Computed values

A Cr-for-Al substitution (Cr_Al) in α-alumina (charge -1, spin 2, about C1 symmetry, nucleus: O with 3 Al at 1.80 to 1.92 Å and 1 Cr at 2.20 Å, 2.2 Å from the atom with the most spin) was studied in HSE06, where its smallest-magnitude principal value of the ¹⁷O hyperfine tensor equals -10.5 MHz, its principal component of A(¹⁷O) with the second-largest magnitude equals -10.7 MHz, its ¹⁷O A-tensor eigenvalue of largest magnitude equals -15.2 MHz and its core-polarization contribution to the ¹⁷O isotropic hyperfine coupling constant equals 0.94 MHz.
Within HSE06, a H–Ta defect pair (H_i–Ta_Hf) in ferroelectric orthorhombic hafnium oxide (charge -3, spin 1/2, about C1 symmetry, nucleus: O with 3 Hf at 2.03 to 2.13 Å, 3.26 Å from the atom with the most spin) (remark: the electron may be partly the host's own) is found to have a smallest-magnitude principal value of the ¹⁷O hyperfine tensor of -8.30 MHz, a principal component of A(¹⁷O) with the second-largest magnitude of -8.35 MHz, a ¹⁷O A-tensor eigenvalue of largest magnitude of -14.5 MHz and a core-polarization contribution to the ¹⁷O isotropic hyperfine coupling constant of 1.33 MHz.